DFT results

amorphous In-Ga-O with In:Ga = 1:5, Ga atom (bonded to 4 O; 3.98 Å from the defect) at an O vacancy holding one H (charge -1; as H on metal; the missing O was bonded to 1 In and 2 Ga; nearest metals Ga at 1.6 Å, In at 1.7 Å, Ga at 2.2 Å, Ga at 3.3 Å and In at 3.4 Å) | r²SCAN (remark: not checked against measurements; a learned potential made the glass; metals trap two of the electrons, and in HSE06 such forms are almost never as stable as charge +1; includes a lasting rearrangement of the glass; without the cell's charged background, about 0.2 eV higher per unit of positive charge; with the core hole its sign may differ) | initial-state Ga 1s binding-energy shift (relative to its element's mean in the defect-free film) -0.10 eV | initial-state Ga 1s binding-energy shift (relative to the same atom without the defect) 0.12 eV
amorphous Ga-Zn-O with Ga:Zn = 1:1, Ga atom (bonded to 5 O; 2.94 Å from the defect) at interstitial H (charge -1; as a hydroxyl; nearest metals Zn at 2.3 Å, Zn at 2.4 Å, Ga at 2.6 Å, Zn at 2.9 Å and Ga at 2.9 Å) | r²SCAN (remark: not checked against measurements; a learned potential made the glass; metals trap two of the electrons; includes a lasting rearrangement of the glass; without the cell's charged background, about 0.2 eV higher per unit of positive charge; with the core hole its sign may differ) | initial-state Ga 1s binding-energy shift (relative to its element's mean in the defect-free film) 0.26 eV | initial-state Ga 1s binding-energy shift (relative to the same atom without the defect) 0.18 eV
amorphous Ga-Zn-O with Ga:Zn = 2:1, Ga atom (bonded to 4 O; 3.27 Å from the defect) at an O vacancy (charge +2; the missing O was bonded to 2 Ga and 1 Zn; nearest metals Zn at 2.4 Å, Ga at 2.5 Å, Ga at 2.8 Å, Ga at 2.9 Å and Zn at 3.3 Å) | r²SCAN (remark: not checked against measurements; a learned potential made the glass; without the cell's charged background, about 0.2 eV higher per unit of positive charge; with the core hole its sign may differ) | initial-state Ga 1s binding-energy shift (relative to its element's mean in the defect-free film) -0.55 eV | initial-state Ga 1s binding-energy shift (relative to the same atom without the defect) -0.37 eV
amorphous In-Ga-Zn-O (In:Ga:Zn = 1:2:1), Ga atom (bonded to 4 O; 2.89 Å from the defect) at an O vacancy holding one H (charge +1; as H on metal; the missing O was bonded to 1 In and 2 Ga; nearest metals Ga at 1.7 Å, In at 2.7 Å, Ga at 2.9 Å, Ga at 3.0 Å and Zn at 3.1 Å) | r²SCAN (remark: not checked against measurements; a learned potential made the glass; without the cell's charged background, about 0.2 eV higher per unit of positive charge; with the core hole its sign may differ) | initial-state Ga 1s binding-energy shift (relative to its element's mean in the defect-free film) 0.26 eV | initial-state Ga 1s binding-energy shift (relative to the same atom without the defect) 0.56 eV
amorphous In-Ga oxide (In:Ga = 2:1), Ga atom (bonded to 6 O; 3.80 Å from the defect) at an O vacancy (charge 0; the missing O was bonded to 4 In; nearest metals In at 1.6 Å, In at 2.2 Å, In at 2.2 Å, In at 2.6 Å and In at 3.6 Å) | r²SCAN (remark: not checked against measurements; a learned potential made the glass; with the core hole its sign may differ) | initial-state Ga 1s binding-energy shift (relative to its element's mean in the defect-free film) -0.21 eV | initial-state Ga 1s binding-energy shift (relative to the same atom without the defect) 0.09 eV
amorphous In-Ga-O with In:Ga = 1:2, Ga atom (neighbours O at 1.77, 1.78 and 1.78 Å; nearest metal Ga at 2.88 Å; 2.45 Å from the defect) at an O vacancy (charge +2; the missing O was bonded to 3 Ga; nearest metals Ga at 2.1 Å, Ga at 2.4 Å, Ga at 2.5 Å, In at 3.2 Å and Ga at 3.3 Å) | r²SCAN (remark: not checked against measurements; a learned potential made the glass; without the cell's charged background, about 0.2 eV higher per unit of positive charge; with the core hole its sign may differ) | initial-state Ga 1s binding-energy shift (relative to its element's mean in the defect-free film) 0.91 eV | initial-state Ga 1s binding-energy shift (relative to the same atom without the defect) 0.85 eV
amorphous In-Ga-Zn-O (In:Ga:Zn = 1:4:1), Ga atom (bonded to 4 O; 3.52 Å from the defect) at an O vacancy holding one H (charge +1; as H on metal; the missing O was bonded to 1 In, 1 Ga and 1 Zn; nearest metals Ga at 2.1 Å, Zn at 2.1 Å, In at 2.7 Å, Ga at 2.7 Å and Zn at 3.1 Å) | r²SCAN (remark: not checked against measurements; a learned potential made the glass; without the cell's charged background, about 0.2 eV higher per unit of positive charge; with the core hole its sign may differ) | initial-state Ga 1s binding-energy shift (relative to its element's mean in the defect-free film) 0.42 eV | initial-state Ga 1s binding-energy shift (relative to the same atom without the defect) 0.02 eV
amorphous Ga-Zn-O with Ga:Zn = 5:1, Ga atom (neighbours O at 1.83, 1.84 and 1.91 Å; H at 1.55 Å; nearest metal Ga at 2.98 Å; 1.55 Å from the defect) at interstitial H (charge -1; as H on metal; nearest metals Ga at 1.6 Å, Zn at 2.2 Å, Zn at 2.8 Å, Ga at 2.9 Å and Ga at 3.0 Å) | r²SCAN (remark: not checked against measurements; a learned potential made the glass; usually not the lowest form at this charge; without the cell's charged background, about 0.2 eV higher per unit of positive charge; with the core hole its sign may differ) | initial-state Ga 1s binding-energy shift (relative to its element's mean in the defect-free film) 0.05 eV | initial-state Ga 1s binding-energy shift (relative to the same atom without the defect) -0.18 eV